Simulation summary

At the DFT (PBEsol) level, rhombohedral Sn4GeSi3 (R3m) (-0.5% (0001) biaxial strain) shows a lattice strain Δd/d0 of the (0001) planes of 0.343 %.
According to DFT (PBEsol), MgZnO2 (P3m1) (+3% biaxial strain in the (0001) plane) has a lattice strain Δd/d0 of the (0001) planes of -2.171 %.
According to DFT (PBE), rhombohedral PtNi3Si4 (R3) (-1.5% (0001) biaxial strain) has a lattice strain Δd/d0 of the (0001) planes of 1.931 %.
According to DFT (PBEsol), trigonal Na2AgI3 (P-3m1) (+0.8% (0001) biaxial strain) has a lattice strain Δd/d0 of the (0001) planes of -0.853 %.
According to DFT (PBEsol), rhombohedral Co2PtNi2 (R-3m) (-0.8% (0001) biaxial strain) has a lattice strain Δd/d0 of the (0001) planes of 0.483 %.
At the DFT (PBE) level, SnGe9Si6 (P3m1) (-1.2% biaxial strain in the (0001) plane) shows a lattice strain Δd/d0 of the (0001) planes of 0.586 %.
At the DFT (PBEsol) level, rhombohedral Hf2Zr3O10 (R-3m) (+1% (0001) biaxial strain) shows a lattice strain Δd/d0 of the (0001) planes of -1.188 %.
According to PBE+D3(BJ), rhombohedral Ta2SiS2 (R-3m) (-1% (0001) biaxial strain) has a lattice strain Δd/d0 of the (0001) planes of 0.858 %.
At the DFT (PBEsol) level, trigonal Pb5SiC2 (P3m1) (-0.75% (0001) biaxial strain) shows a lattice strain Δd/d0 of the (0001) planes of 0.736 %.
According to DFT (PBE), rhombohedral double perovskite Ba2BiTaO6 (+1% (0001) biaxial strain) has a lattice strain Δd/d0 of the (0001) planes of -0.901 %.
At the DFT (PBEsol) level, InGaAl2P4 (R3m) (-3% biaxial strain in the (0001) plane) shows a lattice strain Δd/d0 of the (0001) planes of 1.728 %.
According to DFT (PBEsol), rhombohedral La2FeAlO6 (R-3) (+1.5% (0001) biaxial strain) has a lattice strain Δd/d0 of the (0001) planes of 0.128 %.
At the r²SCAN+D3(BJ) level, trigonal Ga5Al3Se8 (P3m1) (-1% (0001) biaxial strain) shows a lattice strain Δd/d0 of the (0001) planes of 0.530 %.
At the DFT (PBEsol) level, rhombohedral copper indium telluride (CuInTe2) (R3m) (-1.6% (0001) biaxial strain) shows a lattice strain Δd/d0 of the (0001) planes of 1.098 %.
According to DFT (PBEsol), hexagonal TbCuIn (P-62m) (-0.75% (0001) biaxial strain) has a lattice strain Δd/d0 of the (0001) planes of 0.882 %.
According to DFT (PBE), rhombohedral HfTaCSi (R3m) (+2.4% (0001) biaxial strain) has a lattice strain Δd/d0 of the (0001) planes of -3.199 %.
According to DFT (PBE), hexagonal Ti3Co3Ge2Si (P-62m) (-0.5% (0001) biaxial strain) has a lattice strain Δd/d0 of the (0001) planes of 0.551 %.
At the DFT (PBE) level, trigonal Ag9InSnBi (P3m1) (+2% (0001) biaxial strain) shows a lattice strain Δd/d0 of the (0001) planes of -2.212 %.
At the DFT (PBE) level, rhombohedral yttrium chromite (YCrO3) (R-3c) (-1.5% (0001) biaxial strain) shows a lattice strain Δd/d0 of the (0001) planes of 1.445 %.
At the DFT (PBE) level, CuPt-ordered InGaSb2 (-1.2% (0001) biaxial strain) shows a lattice strain Δd/d0 of the (0001) planes of 0.611 %.
According to r2SCAN meta-GGA, trigonal Ta3Nb2VN6 (P3) (-1.2% (0001) biaxial strain) has a lattice strain Δd/d0 of the (0001) planes of 0.558 %.
At the PBE+D3(BJ) level, trigonal TaReS2Te2 (P3m1) (-1.5% (0001) biaxial strain) shows a lattice strain Δd/d0 of the (0001) planes of 0.774 %.
According to DFT (PBE), trigonal HfZrNbN3 (P3m1) (+1.5% (0001) biaxial strain) has a lattice strain Δd/d0 of the (0001) planes of -1.341 %.
According to PBE+D3(BJ), hexagonal MoSSe (P-6m2) (+2% (0001) biaxial strain) has a lattice strain Δd/d0 of the (0001) planes of -0.713 %.
According to DFT (PBEsol), trigonal Si3Ge2Sn (P3m1) (+2.4% (0001) biaxial strain) has a lattice strain Δd/d0 of the (0001) planes of -1.105 %.
According to r2SCAN meta-GGA, TaN (P63/mmc) (-1.5% biaxial strain in the (0001) plane) has a lattice strain Δd/d0 of the (0001) planes of 0.568 %.
According to DFT (PBEsol), rhombohedral Bi2RuFeO6 (R3) (+2% (0001) biaxial strain) has a lattice strain Δd/d0 of the (0001) planes of -3.323 %.
According to r²SCAN+rVV10, 2H graphite (carbon) (+2% (0001) biaxial strain) has a lattice strain Δd/d0 of the (0001) planes of 0.437 %.
At the DFT (PBE) level, trigonal Na3ClI2 (P-3m1) (+1.5% (0001) biaxial strain) shows a lattice strain Δd/d0 of the (0001) planes of -1.199 %.
At the DFT (PBEsol) level, trigonal SnSiGe2 (P3m1) (+0.75% (0001) biaxial strain) shows a lattice strain Δd/d0 of the (0001) planes of -0.241 %.
At the DFT (PBE) level, rhombohedral VAl3O6 (R3) (+2% (0001) biaxial strain) shows a lattice strain Δd/d0 of the (0001) planes of -1.228 %.
According to DFT (PBE), MgCdZnTe3 (P3m1) (+0.5% biaxial strain in the (0001) plane) has a lattice strain Δd/d0 of the (0001) planes of -0.346 %.